compound	space group	system	functional	remark	isotropic ⁴⁷Ti hyperfine coupling a [MHz]	axial ⁴⁷Ti hyperfine coupling b (A∥ = a + 2b) [MHz]
rutile titanium dioxide	No. 136	Ru_Ti defect, charge 0, spin 1, about D2h symmetry, nucleus: Ti with 6 O at 1.91 to 1.99 Å, 2.93 Å from the atom with the most spin, mean of 2 alike	DD-PBE0 on HSE06 geometries	hardly checked against measurements for such a metal	0.28	-0.17